DFT results

## Si(100)-(2×1), with one H on each dimer atom, etch step (*Si)Si(OH)3 + HF(g) → *SiH + SiF(OH)3(g) (HF breaking the last Si-Si back bond; once the site has reacted with 2 H2O), 1.18 nm² cell
ωB97M-V//r2SCAN+rVV10 results
remark: not checked against measurements
adsorption energy of the reactant in the initial state, negative when bound: -0.44 eV
ΔE (separated reactants → separated products): -1.52 eV
E(adsorbed products) − E(separated reactants): -1.99 eV
desorption energy of the volatile product: 0.47 eV

## hydroxylated α-cristobalite SiO2(101) with 4.9 single silanols per nm², reaction O-Hf(NEtMe)3* + MeNH2 → O-Hf(NHMe)(NEtMe)2* + HNEtMe (co-reactant's ligand exchange; following O-H* + Hf(NEtMe)4 → O-Hf(NEtMe)3* + HNEtMe; the grafted Hf is bonded to one O and one OH of the surface), surface supercell of 1.63 nm²
r2SCAN+rVV10 results
remark: not checked against measurements
ΔE_ads before reaction (negative if bound): -0.83 eV
energy of the separated products relative to the separated reactants, at the best site found: -0.11 eV